ScMnSi (space group P-62m), spins alternating (0001) planes; DFT (PBEsol); ρ: 4.676 g/cm3; mean distance to the closest neighbouring atom: 2.532 angstrom [experiment: ScMnSi (Fe2P type, P-62m): density = 4.44 g/cm³ (X-ray density, X-ray diffraction)]
MgAg2 (space group Immm); DFT (PBEsol); ρ: 7.705 g/cm3; mean distance to the closest neighbouring atom: 2.825 angstrom; a-axis length: 3.244 angstrom; b-axis length: 3.515 angstrom; length of lattice vector c: 9.074 angstrom; shortest Ag–X distance (X any atom): 2.825 angstrom
OsSi (space group P63/mmc), started as NiAs type; DFT (PBEsol); ρ: 12.54 g/cm3; mean distance to the closest neighbouring atom: 2.438 angstrom; a-axis length: 3.378 angstrom; length of lattice vector c: 5.852 angstrom; shortest Os–X distance (X any atom): 2.438 angstrom [experiment: OsSi (FeSi type, P213): density = 13.71 g/cm³]
CoPtGeSi (space group P2₁); DFT (PBE); ρ: 10.38 g/cm3; a-axis length: 4.529 angstrom; b-axis length: 4.472 angstrom; length of lattice vector c: 5.622 angstrom; angle β between the conventional lattice vectors a and c: 94.84 degrees; ⟨d⟩ from the Co site to its 4 NNs: 2.406 angstrom
Mg3S2Se (space group P-3m1); PBE+D3(BJ); ρ: 3.324 g/cm3; mean distance to the closest neighbouring atom: 2.608 angstrom; a-axis length: 3.705 angstrom; length of lattice vector c: 9.078 angstrom; ⟨d⟩ from the Mg site to its 2 NNs: 2.596 angstrom
TlBi (space group P4/mmm); PBE+D3(BJ); ρ: 11.24 g/cm3; mean distance to the closest neighbouring atom: 3.397 angstrom; a-axis length: 3.397 angstrom; length of lattice vector c: 5.293 angstrom; ⟨d⟩ from the Tl site to its 8 NNs: 3.486 angstrom
Fe₂RuPb (space group Fm-3m); DFT (PBEsol); ρ: 12.04 g/cm3; mean distance to the closest neighbouring atom: 2.659 angstrom; a-axis length: 6.142 angstrom; ⟨d⟩ from the Pb site to its 8 NNs: 2.659 angstrom
Ge2CSe6 (space group C222); DFT (PBEsol); ρ: 3.963 g/cm3; mean distance to the closest neighbouring atom: 2.176 angstrom; a-axis length: 6.317 angstrom; b-axis length: 12.13 angstrom; length of lattice vector c: 6.904 angstrom; average distance from the Se site to its first coordination shell: 2.198 angstrom
Al₄C₂Ge (space group R3m); DFT (PBE); ρ: 3.303 g/cm3; mean distance to the closest neighbouring atom: 2.135 angstrom; a-axis length: 3.226 angstrom; length of lattice vector c: 34.23 angstrom; ⟨d⟩ from the Ge site to its 4 NNs: 2.952 angstrom
Mn₂PBr (space group P3m1); rVV10; ρ: 4.097 g/cm3; mean distance to the closest neighbouring atom: 2.380 angstrom; a-axis length: 3.929 angstrom; length of lattice vector c: 6.692 angstrom; ⟨d⟩ from the Br site to its 3 NNs: 2.629 angstrom
YGdCuO4 (space group Cmcm); DFT (PBEsol); ρ: 7.216 g/cm3; mean distance to the closest neighbouring atom: 2.099 angstrom; a-axis length: 5.428 angstrom; b-axis length: 11.68 angstrom; length of lattice vector c: 5.428 angstrom; ⟨d⟩ from the Y site to its 8 NNs: 2.420 angstrom
PbSi₄CGe₄ (space group R3m); DFT (PBEsol); ρ: 5.071 g/cm3; mean distance to the closest neighbouring atom: 2.295 angstrom; a-axis length: 3.532 angstrom; length of lattice vector c: 56.55 angstrom; average distance from the Pb site to its first coordination shell: 2.466 angstrom